SrAg₂GaGe in I4mm, #107, (100) face, 4.5 Å film
functional: MACE-MPA-0 (machine-learned potential)
E_surf: 0.71 J m⁻²

AlB2-type scandium diboride, (101̄1) face, 12.8 Å film
functional: SevenNet-0 (machine-learned potential)
E_surf: 1.81 J m⁻²

InGa₄As₃Sb₂ in R3m, #160, (112̄0) face, 8.4 Å film
functional: HSE06
remark: doubtful: it includes the strain energy of another functional's geometry
E_surf: 0.51 J m⁻²

Ti₃Nb₃GeSi₂ in P6̄2m, #189, (101̄0) face, 17.7 Å film
functional: SG4
remark: doubtful: it includes the strain energy of another functional's geometry
E_surf: 2.79 J m⁻²

PdAl₄Si in R3̄m, #166, (112̄0) face, 6.3 Å film
functional: r²SCAN
E_surf: 1.11 J m⁻²

MgLaRhGe₂ in I4̄m2, #119, (100) face, 6.2 Å film
functional: r²SCAN+SOC
remark: doubtful: it includes the strain energy of another functional's geometry
E_surf: 1.42 J m⁻²

MnFe₂Co in Pmm2, #25, (110) face, 5.7 Å film
functional: MEAM (force field)
E_surf: 2.11 J m⁻²

SrMoO4 in P21/c, (001) surface, 7.0 Å film
functional: HSE06
E_surf: 0.28 J m⁻²

RuIrO₄ in Cmmm, #65, (010) face, 9.5 Å film
functional: SevenNet-l3i5 (machine-learned potential)
E_surf: 1.13 J m⁻²

AgP₃O₈ in C2/m, #12, (110) face, 4.1 Å film
functional: HISS
remark: doubtful: it includes the strain energy of another functional's geometry
E_surf: 0.34 J m⁻²

ordered In₀.₅Al₀.₅Sb in P4̄m2, #115, (100) face, 6.7 Å film
functional: PET-OMAD-S (machine-learned potential)
E_surf: 0.52 J m⁻²

Sc₅GaTe₄ in I4/m, #87, (110) face, 12.9 Å film
functional: HSE06
remark: doubtful: it includes the strain energy of another functional's geometry
E_surf: 0.52 J m⁻²

Ba₂PtAl in R3m, #160, (112̄0) face, 8.9 Å film
functional: r²SCAN
E_surf: 0.48 J m⁻²

Rb2CrCl4 in I4/mmm, (100) surface, 9.9 Å film
functional: PBEsol+U
remark: doubtful: it includes the strain energy of another functional's geometry
E_surf: 0.17 J m⁻²

Ba₂GeNAs in P2₁/m, #11, (010) face, 10.4 Å film
functional: r²SCAN+SOC
remark: doubtful: it includes the strain energy of another functional's geometry
E_surf: 0.45 J m⁻²

Mg₄IrPtIn₂ in P6̄m2, #187, (112̄0) face, 6.9 Å film
functional: PET-OMAD-S (machine-learned potential)
E_surf: 1.04 J m⁻²

ordered In₀.₅Al₀.₅Se in P1̄, #2, (010) face, 15.1 Å film
functional: r²SCAN
remark: doubtful: it includes the strain energy of another functional's geometry
E_surf: 0.15 J m⁻²

Pu₂Pt in Pnma, #62, (001) face, 18.4 Å film
functional: LDA
remark: doubtful: it includes the strain energy of another functional's geometry
E_surf: 1.33 J m⁻²

Zr2O in Pnnm, (110) surface, 11.4 Å film
functional: MACE-MPA-0 (machine-learned potential)
remark: doubtful
E_surf: 1.82 J m⁻²

Hf₅Ru₆Sn in Immm, #71, (001) face, 13.6 Å film
functional: PBEsol
E_surf: 2.74 J m⁻²

Sc₃Mn₂PdGe₃ in Amm2, #38, (010) face, 16.9 Å film
functional: MACE-MPA-0 (machine-learned potential)
remark: not the ground state
E_surf: 1.57 J m⁻²

Rh₅Zn₄Si in P4/mmm, #123, (101) face, 8.7 Å film
functional: PBEsol
E_surf: 2.34 J m⁻²

Ti₅CuAl₄ in P4/mmm, #123, (101) face, 11.1 Å film
functional: MS-B86bl
remark: doubtful: it includes the strain energy of another functional's geometry
E_surf: 2.16 J m⁻²

IrCo in P6̄m2, #187, (112̄0) face, 7.9 Å film
functional: SevenNet-0 (machine-learned potential)
E_surf: 2.58 J m⁻²